First-principles data

Within a hydrogen-like model (on r2SCAN's band mass), Te on As's site in Ga27As26N (space group P1) (remark: a hydrogen-like estimate) is found to have a HSE06 donor ionization energy of 0.01 eV and a HSE06 energy separation between the deepest defect level and the nearest band edge of 0.01 eV.